{"formula": "Cu3Ni", "sg": "C2/m", "case": "+2.25% biaxial strain in the (001) plane, other dimensions held", "xc": "MACE-MPA-0 (machine-learned potential)", "strain energy [meV per atom]": 11.15, "avg. in-plane stress (+ = tension) [GPa]": 6.469}
{"formula": "AlVO3", "sg": "R32", "case": "+1% biaxial strain in the (0001) plane", "xc": "MACE-MPA-0 (machine-learned potential)", "strain energy [meV per atom]": 2.334, "avg. in-plane stress (+ = tension) [GPa]": 3.854}
{"formula": "ReO3-type tungstia", "case": "-3% uniaxial strain along [110], other dimensions held", "xc": "DFT (PBEsol)", "strain energy [meV per atom]": 17.15, "stress along the uniaxial loading direction (positive for tension) [GPa]": -13.32}
{"formula": "ordered In0.2Ga0.4Al0.4Sb", "sg": "Imm2", "case": "+1% biaxial strain in the (100) plane", "xc": "MACE-MPA-0 (machine-learned potential)", "strain energy [meV per atom]": 1.849, "avg. in-plane stress (+ = tension) [GPa]": 0.947}
{"formula": "KLiTa2O6", "sg": "R3", "case": "+2% uniaxial strain along [0001]", "xc": "SevenNet-l3i5 (machine-learned potential)", "remark": "doubtful", "strain energy [meV per atom]": 2.850, "stress along the uniaxial loading direction (positive for tension) [GPa]": 3.564}
{"formula": "Zn2Ca", "sg": "P6/mmm", "case": "+1% biaxial strain in the (0001) plane", "xc": "DFT (r2SCAN)", "remark": "doubtful", "strain energy [meV per atom]": 0.969}
{"formula": "ScInZn4O7", "sg": "P63/mmc", "case": "+3% biaxial strain in the (0001) plane", "xc": "DFT (PBE)", "strain energy [meV per atom]": 17.49, "avg. in-plane stress (+ = tension) [GPa]": 7.043}
{"formula": "ordered PbZr0.5Ti0.5O3", "sg": "P4mm", "case": "-0.5% uniaxial strain along [110]", "xc": "CHGNet 0.3.0 (machine-learned potential)", "strain energy [meV per atom]": 0.132, "stress along the uniaxial loading direction (positive for tension) [GPa]": -0.613}
{"formula": "CuSnO2", "case": "nanosheet, +4.5% uniaxial strain in its plane, at right angles to a shortest lattice vector, other dimensions held", "xc": "DFT (PBEsol)", "strain energy [meV per atom]": 11.97, "uniaxial membrane stress (negative in compression) [N/m]": 2.417}
{"formula": "GeSi2O6", "sg": "C222", "case": "+1% uniaxial strain along [001]", "xc": "PET-OMat-S (machine-learned potential)", "strain energy [meV per atom]": 0.391, "stress along the uniaxial loading direction (positive for tension) [GPa]": 0.828}
{"formula": "Zr2S3Se", "case": "sheet, +1.6% biaxial strain in its plane", "xc": "DFT (r2SCAN)", "strain energy [meV per atom]": 6.842, "mean in-plane 2D stress (positive = tensile) [N/m]": 1.812}
{"formula": "MnCaN2", "sg": "P63/mmc", "case": "+1.5% biaxial strain in the (11-20) plane, other dimensions held", "xc": "PET-OMat-S (machine-learned potential)", "strain energy [meV per atom]": 6.735, "avg. in-plane stress (+ = tension) [GPa]": 6.382}
{"formula": "Sn3GeSi8", "sg": "Cm", "case": "+2% uniaxial strain along [010], other dimensions held", "xc": "PET-OMAD-S (machine-learned potential)", "strain energy [meV per atom]": 3.400, "stress along the uniaxial loading direction (positive for tension) [GPa]": 2.290}
{"formula": "In2GaP2As", "sg": "Imm2", "case": "+0.75% biaxial strain in the (001) plane", "xc": "WC", "strain energy [meV per atom]": 0.686, "avg. in-plane stress (+ = tension) [GPa]": 0.698}
{"formula": "rutile (titanium(IV) oxide)", "case": "+0.75% uniaxial strain along [001]", "xc": "WC", "strain energy [meV per atom]": 0.670, "stress along the uniaxial loading direction (positive for tension) [GPa]": 2.809}
{"formula": "ordered Sc0.875Al0.125N", "sg": "C2/m", "case": "+2.4% uniaxial strain along [100], other dimensions held", "xc": "DFT (PBEsol)", "strain energy [meV per atom]": 7.025, "stress along the uniaxial loading direction (positive for tension) [GPa]": 8.569}
{"formula": "BiSbSe3", "case": "nanosheet, +2.4% biaxial strain in its plane", "xc": "SevenNet-l3i5+D3(BJ) (machine-learned potential)", "strain energy [meV per atom]": 6.654, "mean in-plane 2D stress (positive = tensile) [N/m]": 1.496}
{"formula": "Cu3Pt3Co", "sg": "Imm2", "case": "+1.5% biaxial strain in the (001) plane", "xc": "SevenNet-l3i5 (machine-learned potential)", "strain energy [meV per atom]": 4.033, "avg. in-plane stress (+ = tension) [GPa]": 3.304}
{"formula": "eta-Sn4Au", "sg": "Ccce", "case": "+0.8% biaxial strain in the (010) plane", "xc": "DFT (PBE)", "remark": "doubtful", "strain energy [meV per atom]": 0.483}
{"formula": "hcp Ru", "sg": "P63/mmc", "case": "-2.4% biaxial strain in the (11-20) plane", "xc": "EAM (force field)", "strain energy [meV per atom]": 38.65, "avg. in-plane stress (+ = tension) [GPa]": -19.04}
{"formula": "Nb3Hf5C8", "sg": "P4/mmm", "case": "-0.75% biaxial strain in the (100) plane", "xc": "PET-MAD-S 1.6 (machine-learned potential)", "strain energy [meV per atom]": 2.176, "avg. in-plane stress (+ = tension) [GPa]": -3.940}
{"formula": "MoTa", "sg": "Cmmm", "case": "+0.75% biaxial strain in the (100) plane", "xc": "PET-OMat-S (machine-learned potential)", "strain energy [meV per atom]": 1.888, "avg. in-plane stress (+ = tension) [GPa]": 2.397}
{"formula": "In3GaN4", "sg": "Cm", "case": "+2.4% biaxial strain in the (001) plane", "xc": "DFT (PBE)", "strain energy [meV per atom]": 11.14, "avg. in-plane stress (+ = tension) [GPa]": 4.881}
{"formula": "CuAu-ordered Ga0.5Al0.5As", "case": "-1.5% uniaxial strain along [100]", "xc": "MACE-MPA-0 (machine-learned potential)", "strain energy [meV per atom]": 1.597, "stress along the uniaxial loading direction (positive for tension) [GPa]": -1.451}
{"formula": "ordered Sc0.6In0.4N", "sg": "I4/mmm", "case": "-2% biaxial strain in the (001) plane", "xc": "DFT (PBE)", "strain energy [meV per atom]": 11.38, "avg. in-plane stress (+ = tension) [GPa]": -7.726}
{"formula": "BC2P", "sg": "P2221", "case": "-3.6% uniaxial strain along [100]", "xc": "PBE+D3(BJ)", "remark": "doubtful: it includes the strain energy of another functional's geometry", "strain energy [meV per atom]": 11.79}
{"formula": "Sr3MgNb2O9 (strontium magnesium niobate)", "sg": "P-3m1", "case": "+0.5% uniaxial strain along [11-20]", "xc": "SCAN", "remark": "doubtful: it includes the strain energy of another functional's geometry", "strain energy [meV per atom]": 0.551}
{"formula": "ordered CdS0.2Se0.4Te0.4", "sg": "R3m", "case": "-1% uniaxial strain along [0001]", "xc": "DFT (PBE)", "strain energy [meV per atom]": 0.612, "stress along the uniaxial loading direction (positive for tension) [GPa]": -0.530}
{"formula": "alpha-LiFeO2-type lithium indate", "case": "-2.4% biaxial strain in the (001) plane", "xc": "DFT (PBEsol)", "strain energy [meV per atom]": 9.188, "avg. in-plane stress (+ = tension) [GPa]": -5.518}
{"formula": "ordered Sn0.5Ge0.5Sb2Te4", "case": "nanosheet, -1.6% uniaxial strain in its plane, at right angles to a shortest lattice vector", "xc": "PET-OMat-S (machine-learned potential)", "strain energy [meV per atom]": 0.898, "uniaxial membrane stress (negative in compression) [N/m]": -0.760}
{"formula": "TiMg2GeO6", "sg": "R3", "case": "+1% biaxial strain in the (0001) plane", "xc": "MACE-MPA-0 (machine-learned potential)", "strain energy [meV per atom]": 2.549, "avg. in-plane stress (+ = tension) [GPa]": 3.888}
{"formula": "ordered W0.5Mo0.5Se2", "sg": "P-6m2", "case": "+2% biaxial strain in the (0001) plane, other dimensions held", "xc": "rev-vdW-DF2", "strain energy [meV per atom]": 10.55, "avg. in-plane stress (+ = tension) [GPa]": 4.100}